rubidium tin sulfide (Rb2Sn2S3) (I213) by strained cells' levels (r²SCAN, without spin-orbit coupling) → holes' deformation potential 1.5 eV
manganese cobalt silicide (Mn2Co3Si) (P-3m1) by r2SCAN meta-GGA → net moment 1.50 μB/atom
ZrFe4Al intermetallic (F-43m) by PBEsol, Reuss's bound at 300 K → Reuss bulk modulus at 300 K by PBEsol 179.4 GPa
Zr8O3N (P2/m), (10-1) surface by r2SCAN meta-GGA → surface energy 2.00 J/m2